Computed values

Se substituting for I in Rb2MgCl2I2 (I4/mmm) (1 in 10) was studied in optB88-vdW, where its net spin moment of the cell equals 1 μB and its largest spin moment on one atom equals 0.798 μB.
Within r2SCAN+rVV10, a neutral Mo vacancy (Vac_Mo) in V2WMoTe8 (P3m1, No. 156) (48-atom supercell) (remark: doubtful) is found to have a net spin moment of the cell of 8 μB.